Computed values

* clean RuAl(110) surface, surface Ru atom (bonded to H, 6 Al and 4 Ru; level with the adsorbate-free surface's top heavy atom) beside reacted SiH2 (split into SiH (on Ru) and H (on Ru)), θ = 1.00 nm⁻²: r2SCAN ΔSCF on r2SCAN+rVV10 geometries (remark: its lab check passed, but had no case like this; its calibration, in a metal, may not carry over; other products may be lower) Ru 3d5/2 binding energy (referenced to the Fermi level, calibrated to one measured line) 278.60 eV
* magnesium-doped tetragonal HfO2 (space group P42/nmc) with Mg on 6.25% of its cation sites and compensating vacancies on 3.12% of its O sites, epitaxial constraint: polar phase (111), biaxial strain +2%, orientation of lowest energy for this phase, 1 SQS, Hf30Mg2O62: PBEsol (remark: the same calculation in r2SCAN+rVV10 missed its lab check; the tetragonal cell is distorted, and is tetragonal only on average) average clamped static dielectric constant 29.1, static permittivity normal to the film at fixed strain, with its fourfold axis at about 55° to the film's normal 24.3, minimum principal static dielectric constant (clamped, constant strain) 20.5, intermediate principal value of the clamped static dielectric tensor 30.3, maximum principal value of the clamped static dielectric tensor (constant strain) 36.4
* amorphous In-Ga-Zn-O (In:Ga:Zn = 5:1:6), In atom (bonded to 5 O; 3.98 Å from the defect) at an O vacancy (charge +2; the missing O was bonded to 4 In; nearest metals In at 1.7 Å, In at 2.1 Å, In at 2.3 Å, In at 2.5 Å and Zn at 3.2 Å): r²SCAN (remark: not checked against measurements; a learned potential made the glass; includes a lasting rearrangement of the glass; without the cell's charged background, about 0.2 eV higher per unit of positive charge; with the core hole its sign may differ) initial-state In 1s core-level binding energy shift relative to the In average in the defect-free film 0.01 eV, defect-induced initial-state shift in the In 1s binding energy of the same atom 0.28 eV
* the reaction ScCp2Cl* + Al(N(CH3)2)2* → ScCp2* + Al(N(CH3)2)2Cl* on Al/Sc-terminated Al3Sc(111): rev-vdW-DF2 (remark: this method puts whole depositions too far uphill) energy change of the surface reaction, each species adsorbed on its own -0.08 eV